Li₂Co₂SnS₅ [C2] was studied in r2SCAN, where its volume equals 20 Å3/atom. Within r²SCAN+U, V₂ReO₆ [P4₂/mnm] is found to have a net magnetic moment μ of 0.6 μ_B/atom. Ca₂SiB₇ [Pmc2₁] (compare: mixture) was studied in RPBE against the same mixture, where its energy above the competing-phase mixture (RPBE) equals 38 meV per atom. Within r²SCAN+U, AuVF6 [P-1] is found to have a volumetric mass density of 5.34 g cm⁻³ and a ΔE vs. competing phases of 43 meV per atom. Ba₂ScReO₆ [Fm3̄m] was studied in r2SCAN, where its net magnetic moment μ equals 0.0 μ_B/atom. Within r²SCAN+U, NbMoO₂F₄ [Imm2] is found to have a computed min. direct gap of 2.67 eV. Within r²SCAN+rVV10, LiEuBi [Pnma] is found to have a maximum on-site magnetic moment of 6.92 Bohr magnetons, a magnetization of 1.00 T, an abs(P(EF)) of 100 % and an energy of the lowest non-ferromagnetic order relative to the ferromagnetic state of 8 meV per magnetic atom. Tm₈Rh₃Ir₅ [Pm3̄m] (element: H) was studied in r2SCAN (remark: 4f levels left out), where its avg. E_bind of interstitial H equals 0.26 eV atom⁻¹, its volume expansion upon H insertion equals 2.4 %, its incorporated H content x (atoms/f.u.) equals 2, its decomposition energy after filling with hydrogen (negative if stable) equals 32 meV per atom and its volume increment on hydrogen uptake, ΔV/N_H equals 3.7 Å³.